TaNb3As2P2 (space group Cm), +2.25% biaxial strain in the (001) plane; optB88-vdW; calculated band gap 0.0 eV
C₄H₁₂Br₄CuN₂ (space group C2/c, monoclinic); r2SCAN+SOC; calculated band gap 0.9 eV
CCl₃F₃Ge (space group C2/m, monoclinic); DD-r2SCANH; calculated band gap 9.3 eV
Li₂HgGeS₃Se (space group P1, triclinic), P1 order with 50% unlike pairs; DFT-PBEsol; calculated band gap 1.3 eV